Compound; Symmetry; Case; Theory; Result
Zn8SeTe7; Pmm2; -; GLLB-SC; calculated min. direct gap 1.709 eV
Sn5GaMg4; P4/mmm; uniaxial strain ε = +3% along [110]; PET-OMAD-S (machine-learned potential); "strain energy 0.973 meV per atom; applied uniaxial stress (σ > 0 for tension) 0.491 GPa"